First-principles data

β-Ga2O3 (C2/m), Li–C complex (Li_i–C_O), charge state +1, at the O site coordinated by 3 Ga at 1.84–1.94 Å / r2SCAN meta-GGA / q_Bader(Ga) for one atom 3.2 Å from the defect center 1.82 e / q_Bader(O) for one atom 3.9 Å from the defect center -1.32 e / q_Bader(Ga) for one atom 4.0 Å from the defect center 1.89 e / q_Bader(O) for one atom 4.0 Å from the defect center -1.30 e / q_Bader(O) for one atom 4.1 Å from the defect center -1.30 e / Ga Bader charge (mean of 2 atoms, 4.1 Å from defect centre) 1.89 e
the second transition state in the aqueous oxidation of the Si-H bond of Si(SiH3)2(OH)-H (a cluster model of silicon) by H2O2 with F⁻, 3 further explicit waters, etchant at 1 mol/L, its parts already together, multistep oxidation; at this point: H-O forms, Si-H breaks, O-O breaks and H transfer / B3LYP-D4/C-PCM / distance between the central Si and the leaving H 1.606 angstrom / absolute value of the imaginary frequency 639 cm⁻¹